First-principles data

Q: What does RPBE give for a sheet of WTe2 (uniaxial strain of +1.6% in the sheet plane, transverse to the shortest primitive vector)?
A: The CBM depth below vacuum is 3.43 eV.

Task: estimate the DFT-LDA result for a sheet of InScTe3 (remark: doubtful).
Answer: CBM depth below vacuum 4.95 eV

Task: estimate the DFT (PBEsol) result for a sheet of GaTe (-1% biaxial strain in its plane).
Answer: CBM depth below vacuum 3.79 eV

Task: estimate the HSE06@PBE result for a sheet of SbNbC2 (uniaxially strained in-plane by +2.4%, normal to a shortest lattice vector, remaining dimensions unchanged) (remark: doubtful).
Answer: CBM depth below vacuum 4.68 eV

Q: What does PBE0@PBE give for a sheet of BiGaSeTe2 (lattice parameters set to BiSbSeTe2 values)?
A: The CBM depth below vacuum is 3.90 eV.

Q: What does DFT (PBE) give for a sheet of TiSnF8?
A: The CBM depth below vacuum is 6.70 eV.

Q: What does PBE0@PBE give for a sheet of Mo2S3Se (remark: doubtful)?
A: The CBM depth below vacuum is 3.15 eV.

Q: What does DFT (PBEsol) give for a sheet of Hf2ZrS3Se3?
A: The CBM depth below vacuum is 5.16 eV.

Q: What does DFT-LDA give for a sheet of Ga2BiSb3Te9 (lattice parameters set to InGa2Sb3Te9 values) (remark: doubtful)?
A: The CBM depth below vacuum is 5.00 eV.

Task: estimate the HSEsol result for a sheet of As4Se4BrClI2 (remark: doubtful: the k-points may have missed a band edge, or a crossing of bands).
Answer: CBM depth below vacuum 4.00 eV

Task: estimate the r2SCAN meta-GGA result for a sheet of GeSe (+6% biaxial strain in its plane).
Answer: CBM depth below vacuum 3.77 eV

Task: estimate the r2SCAN meta-GGA result for a sheet of Cr2I2ClBr3 (remark: doubtful).
Answer: CBM depth below vacuum 5.02 eV

Task: estimate the DFT-LDA result for a sheet of WMoSe4 (biaxial in-plane strain ε = +2%).
Answer: CBM depth below vacuum 4.07 eV

Q: What does DFT (PBE) give for a sheet of MgBi2Se4 (lattice parameters set to MgIn2Se4 values)?
A: The CBM depth below vacuum is 4.25 eV.

Q: What does r2SCAN meta-GGA give for a sheet of GaP?
A: The CBM depth below vacuum is 3.75 eV.

Task: estimate the DFT (PBEsol) result for a sheet of BiSbSe3 (+4.8% biaxial strain in its plane).
Answer: CBM depth below vacuum 5.68 eV